First-principles data

Within GGA-PBEsol, MgZn3O4 in Pm-3m (remark: doubtful: it includes the strain energy of another functional's geometry) is found to have an energy relative to the composition-weighted average of ZnO and MgO in their Fm-3m forms of -7.238 meV/atom.